Computed values

1. substrate-free ZrO2 film 4 cation layers thick, cut parallel to the (001) plane of the monoclinic P21/c crystal, 2 H2O(ads) per side per cell, cell area 27 Å²: LDA on r2SCAN+rVV10 geometries (remark: not checked against measurements) relative energy (references: bulk monoclinic P21/c and free H2O, 0 K) -159.4 meV per cation